{"formula": "aqueous half-reaction [Cu(C4H4O4)(H2O)5] + e⁻ ⇌ [Cu(C4H4O4)(H2O)2]⁻ + 3 H2O", "case": "ligand, in any protonation state: succinate", "xc": "PBE0-D3(BJ)/SMD//B3LYP-D4 with 12 explicit outer waters", "remark": "the method's mean absolute error on like measurements is 0.19 V", "standard half-cell reduction potential versus SHE [V]": 0.15}
{"formula": "OH-terminated α-cristobalite SiO2(101) bearing 4.9 single Si–OH groups per square nanometer", "case": "Cl atom (in C2H7Cl2HfN2; bonded to Hf; accepting an H bond from O; one of 2 alike) of the adsorbed product of the step O-HfCl3* + Me2NNH2 → O-HfCl2(NHNMe2)* + HCl (earlier: HfCl4 binds at O-H and loses Cl as HCl), areal coverage of 0.61 per square nanometer", "xc": "PBEsol ΔSCF on r2SCAN+rVV10 geometries", "remark": "not checked against measurements; the product may have lower forms", "Cl 2p3/2 binding energy minus that of Cl bonded to Hf in gaseous HfCl4 [eV]": -1.52}
{"formula": "elementary step HCN* + * → CN* + H* on NiAl(100) with Al termination", "xc": "harmonic transition-state theory on r2SCAN+rVV10//rev-vdW-DF2", "remark": "the same calculation in rev-vdW-DF2 missed its lab check on barriers", "log10 of the rate constant of the forward reaction in s⁻¹ at 200 °C": 2.8, "log10 of the rate constant of the forward reaction in s⁻¹ at 300 °C": 4.8, "log10 of the rate constant of the forward reaction in s⁻¹ at 400 °C": 6.1, "log10 of the backward rate constant in site⁻¹ s⁻¹ at 300 °C and unit coverages": 4.8, "log10 of the reactive sticking probability at 300 °C": 0.0}
{"formula": "polar orthorhombic (Pca21) HfO2 with La on 12.5% of the cation sites, Si on 6.25% of the cation sites and compensating vacancies on 3.12% of the O sites", "case": "stress-free, one quasi-random Hf26La4Si2O62 cell, single domain, axis 1 the long one and 3 along the polarization as counted from fluorite", "xc": "DFT-r2SCAN", "remark": "not checked against measurements", "C44 [GPa]": 47, "C55 [GPa]": 47, "C66 [GPa]": 86}
{"formula": "rearranged form of amorphous InGaZnO4 with OH", "case": "recoil ejection of Ga from the surface, kick along the outward normal to the Ga atom, which has 4 Ga-O bonds to the surface and lies 1.74 Å below the highest atom, 1.16 nm² cell at 0 K", "xc": "DFT-r2SCAN", "remark": "a learned potential made the glass", "average Ga-O bond length to the surface before the kick [Å]": 1.88, "QTAIM charge of the kicked Ga atom prior to the kick [e]": 1.84, "average QTAIM charge of the O atoms directly bonded to it before the impulse [e]": -1.27}
{"formula": "TiO2(110) (rutile, clean surface)", "case": "C atom (in C2H6Al; bonded to 3 H and Al; C-Al 1.98 Å) of the adsorbed product of the step AlMe3 → AlMe2* + Me*, areal coverage of 0.87 per square nanometer", "xc": "r2SCAN ΔSCF on r2SCAN+rVV10 geometries", "remark": "its lab check passed, but had no case like this; the product may have lower forms", "EB(C 1s) (adsorbate-free surface E_vac = 0, calibrated to one experimental line) [eV]": 288.71}
{"formula": "vacant O site near the boundary between non-crystalline Y2O3 and non-crystalline SiO2", "case": "depth 4.3 Å from interface 1 into amorphous Y2O3, site bonded to 3 Y, EF at VBM(a-Y2O3), relative to gas-phase O2 molecules", "xc": "HISS", "remark": "one site in one model; not checked against measurements", "formation energy, charge state +1 [eV]": 1.78, "formation energy, charge state 0 [eV]": 6.68}
{"formula": "a-InZnO (In:Zn = 5:1)", "case": "O atom (bonded to 4 In; 2.77 Å from the defect) at interstitial H (charge -1; as H on metal; nearest metals In at 1.9 Å, In at 2.0 Å, In at 2.9 Å, In at 3.1 Å and In at 3.3 Å)", "xc": "HSE06 on r2SCAN geometries", "remark": "such values missed their lab check; a learned potential made the glass; usually not the lowest form at this charge; includes a lasting rearrangement of the glass", "oxygen-17 quadrupolar coupling C_Q [MHz]": 2.84}
{"formula": "single In adatom at an A step (with a square microfacet) of Re(0001)", "xc": "transition-state theory on r2SCAN+rVV10", "remark": "this method missed its lab check on barriers; the prefactor is assumed, and may be tenfold off", "exchange rate per path for step descent at 25 °C [s⁻¹]": 3.2, "exchange rate per path for step descent at 100 °C [s⁻¹]": 670, "exchange rate per path for step descent at 250 °C [s⁻¹]": 300000, "exchange rate per path for step descent at 400 °C [s⁻¹]": 8.7e+06}
{"formula": "β-silicon nitride", "sg": "P6_3/m", "case": "pair made of hafnium incorporated on the silicon sublattice and phosphorus incorporated on the silicon sublattice (HfSi–PSi), charge -1, atom: P with 3 N at 1.62 to 1.71 Å and 2 Si at 2.47 Å, part of the defect", "xc": "HSE06 ΔSCF on r2SCAN geometries", "remark": "such values missed their lab check, which had only other elements", "ΔEB(P 2p) relative to P_Si (q = +1) [eV]": -3.78}
{"formula": "the reaction CH3C(CH3)N* → CH3C(CH2)N* + H* on Al/Cu-terminated η2-CuAl(001) (axes b < c < a)", "xc": "rev-vdW-DF2", "remark": "not checked against measurements", "energy of reaction with all species adsorbed separately [eV]": -0.02}
{"formula": "cubic silver (Ag)", "sg": "Fm-3m", "case": "N_i diffusion", "xc": "PBEsol on rescaled r2SCAN geometries", "remark": "the same calculation in r2SCAN missed its lab check on diffusivities", "migration barrier for 3D diffusion without ZPE correction [eV]": 0.62, "migration energy Em for three-dimensional diffusion including r2SCAN ZPE [eV]": 0.62}
{"formula": "the reaction (CH3)2NNH2* → N(CH3)2* + NH2* on Ir(111) precovered with 2.9 CH2CHCH2 per nm²", "case": "1.03 nm² cell", "xc": "harmonic transition-state theory on r2SCAN+rVV10//rev-vdW-DF2", "remark": "the same calculation in rev-vdW-DF2 missed its lab check on clean surfaces' barriers; the layer rearranges into a higher form than its reference, and a lower one may exist; any barrier to entering the layer is left out; may be too fast, as any rise to the separated fragments isn't counted", "log10 of the probability of reaction per impinging gas molecule at 300 °C, provided the layer does not block it": 0.0}
{"formula": "amorphous Ga-Zn oxide (Ga:Zn = 2:1)", "case": "O atom (bonded to 1 Ga and 2 Zn at 1.78 to 1.95 Å), defect-free, quenched sample 7", "xc": "LAK on r2SCAN geometries", "remark": "such values missed their lab check; a learned potential made the glass", "oxygen-17 quadrupolar coupling C_Q [MHz]": 3.48}
{"formula": "Pd_Zr substitutional defect in amorphous Ru50Zr50", "case": "averaged over sites", "xc": "DFT-r2SCAN", "remark": "not checked against measurements; a learned potential made the glass; only 1 site gave a value; sites were chosen for an easy hop of the host's atom", "binding energy of the solute–V_Zr pair at neighbouring sites (positive = bound) [eV]": 0.00}
{"formula": "a-InZnO (In:Zn = 1:1)", "case": "O atom (bonded to 2 In and 2 Zn; 3.02 Å from the defect) at an O vacancy with one H 4.2 Å away (charge +1; as H on metal; the missing O was bonded to 3 In and 1 Zn; the metals nearest to the vacant site are In at 2.0 Å, In at 2.3 Å, In at 2.5 Å, Zn at 2.6 Å and Zn at 2.6 Å)", "xc": "LAK on r2SCAN geometries", "remark": "such values missed their lab check; a learned potential made the glass", "oxygen-17 quadrupolar coupling C_Q [MHz]": -2.04}
{"formula": "near-interface Si vacancy in SiO2/Si(111)", "case": "1.5 Å deep on the Si side of interface 2, 4 Si bonds at the site", "xc": "DFT-r2SCAN", "remark": "one site in one model; a nearby site is lower; a lower state of another sort isn't counted; includes a wider rearrangement of the stack; the carrier is trapped on other atoms nearby; the same calculation in HSE06 missed its lab check", "U_eff (q = -1) [eV]": 0.65}
{"formula": "amorphous ZrO2 on amorphous Al2O3", "case": "O vacancy (charge -2; 4.2 Å into the amorphous ZrO2 from the interface; nearest its centre are Zr at 2.0 Å, Zr at 2.1 Å and O at 2.2 Å) in a stack", "xc": "PBEsol on HSE06 geometries", "remark": "atoms' shifts narrowly missed their lab check; one small model of the interface", "defect-induced initial-state ΔEB(Zr 3d) for one atom at a distance of 2.0 Å from the defect center [eV]": -1.04, "defect-induced initial-state ΔEB(Zr 3d) for one atom at a distance of 2.1 Å from the defect center [eV]": -0.38, "defect-induced initial-state ΔEB(O 1s) for one atom at a distance of 2.2 Å from the defect center [eV]": 0.02, "defect-induced initial-state ΔEB(Zr 3d) for one atom at a distance of 2.3 Å from the defect center [eV]": -0.64, "defect-induced initial-state ΔEB(O 1s) for one atom at a distance of 2.5 Å from the defect center [eV]": -0.15, "defect-induced initial-state ΔEB(O 1s) for one atom at a distance of 2.8 Å from the defect center [eV]": 0.01}
{"formula": "the reaction [CH3][N]1[SiH]2[N]([CH3])[C]12[CH3]* → cyclo[C(CH3)N(CH3)SiHN(CH3)]* on Ni(111)", "xc": "RPBE//rev-vdW-DF2", "remark": "not checked against measurements", "energy of reaction with all species adsorbed separately [eV]": 1.39}
{"formula": "amorphous indium gallium zinc oxide with an atomic ratio of In:Ga:Zn = 1:4:1", "case": "O atom (bonded to 2 In and 2 Ga at 1.82 to 2.22 Å), no defects, quench #3", "xc": "LAK on r2SCAN geometries", "remark": "such values missed their lab check; a learned potential made the glass", "oxygen-17 quadrupolar coupling C_Q [MHz]": -2.02}
{"formula": "HCl(ads) → Cl(ads) + H(ads) on NiSi2(111) (Si termination) with 5.2 Cl nm⁻² preadsorbed", "case": "surface cell area 1.15 nm²", "xc": "RPBE//rev-vdW-DF2", "remark": "not checked against measurements", "energy of reaction with all species adsorbed separately [eV]": -0.85}
{"formula": "cubic tantalum nitride (TaN)", "sg": "Fm-3m", "xc": "DFT-r2SCAN", "remark": "not checked against measurements", "bulk ballistic conductance per unit area along [100] at 300 K [×10¹⁵ S/m²]": 1.49}
{"formula": "5-layer stack of BN in Ab Ca Ab Bc Ca stacking", "case": "registry given bottom first, anions in caps", "xc": "rev-vdW-DF2", "remark": "not checked against measurements; this method probably binds layers somewhat too strongly", "interlayer binding energy per interface [meV/Å^2]": 21.32}
{"formula": "GaAlSb2", "sg": "P-4m2", "case": "Fe on Al's site, an ordered alloy", "xc": "DFT-HSE06", "remark": "spin-orbit coupling matters here, and is left out; less sure for a partly filled d or f shell; this method missed its lab check", "acceptor ionization energy (0/−1) [eV]": 0.12, "transition level ε(0/−1) measured down from the CBM [eV]": 0.97}